When rhombohedral VMnFe4Si2 (space group R-3m, rhombohedral) is calculated with r2SCAN meta-GGA, the magnetic moment is 0.5 μB per atom. We ran r2SCAN+rVV10 on tetragonal La4Bi2N (space group I4/mmm, tetragonal) and found that its magnetic moment is 0.3 μB per atom. When tetragonal V5RhPt4 (space group P4/mmm, tetragonal) is calculated with r2SCAN meta-GGA, the magnetic moment is 0.0 μB per atom. When hexagonal V4InC2S (space group P-6m2, hexagonal) is calculated with r2SCAN meta-GGA, the magnetic moment is 0.0 μB per atom. We ran r2SCAN meta-GGA on tetragonal V2WZn (space group P4/mmm, tetragonal) and found that its magnetic moment is 0.0 μB per atom. When hexagonal Ba3SnN (space group P6_3/mmc, hexagonal) is calculated with r2SCAN+rVV10, the magnetic moment is 0.2 μB per atom. When hexagonal CrIr3 (space group P6_3/mmc, hexagonal) is calculated with r2SCAN meta-GGA, the magnetic moment is 0.2 μB per atom. When rhombohedral Ba6Mg7 (space group R-3m, rhombohedral) is calculated with r2SCAN meta-GGA, the magnetic moment is 0.0 μB per atom. We ran r2SCAN+U on monoclinic NaFeP2O6F2 (space group P2_1/c, monoclinic) and found that its magnetic moment is 0.0 μB per atom. When BiNpF (space group C2/m) is calculated with r2SCAN meta-GGA, the magnetic moment is 0.0 μB per atom. When triclinic Li8Mn4O11 (space group P1, triclinic) is calculated with r2SCAN+U, the magnetic moment is 0.0 μB per atom. When Cs2KPuBr5 (space group Cmc21) is calculated with r2SCAN+U, the magnetic moment is 0.7 μB per atom. We ran r2SCAN+rVV10 on orthorhombic ordered Cs0.5Li0.5GdS2 (space group Cmcm, orthorhombic) and found that its magnetic moment is 0.0 μB per atom. When orthorhombic LaFe2In (space group Pmma, orthorhombic) is calculated with r2SCAN meta-GGA, the magnetic moment is 1.1 μB per atom. We ran r2SCAN meta-GGA on rhombohedral Sr2RhAl2 (space group R-3m, rhombohedral) and found that its magnetic moment is 0.0 μB per atom. We ran r2SCAN+U on orthorhombic Ba4Fe3O10 (space group Cmce, orthorhombic) and found that its magnetic moment is 0.4 μB per atom.